DFT results

We ran DFT (PBEsol) on Y2ScGaN4 [C2/m] and found that its cell volume per atom is 12.4 Å³ per atom.